{"compound": "α-AlF3(01-12) at its fivefold site", "system": "ligand transfer F* + BCl3 → Cl* + BFCl2, which hands Cl to a top Al atom (originally bonded to 5 F; already with 1 Cl in place of as many F), 1.92 nm² cell", "method": "r2SCAN+rVV10", "remark": "not checked against measurements", "energy of the most strongly bound state found (relative to the separated reactants) [eV]": -1.47}